First-principles data

Compound	Case	Method	Remark	Isotropic ⁷³Ge hyperfine coupling a [MHz]	Axial ⁷³Ge hyperfine coupling b (A∥ = a + 2b) [MHz]
Ge	pair made of a substitutional In atom and a vacancy, at the measured lattice, charge -2, spin 1/2, about C2h symmetry, nucleus: Ge with 4 Ge at 2.45 to 2.49 Å, 4.61 Å from the atom with the most spin, mean of 2 alike	PBEsol on HSE06 geometries	probably depends on the cell's size; sensitive to the k-mesh; the isotropic part lacks core polarization	0.76	0.10